DFT results

monoclinic Ge2STe (#8); DFT (PBEsol); computed direct gap E_g,dir 0.423 eV
RbBr3 (P-1), on the lattice of KBr3; HSE06 hybrid DFT; computed direct gap E_g,dir 2.873 eV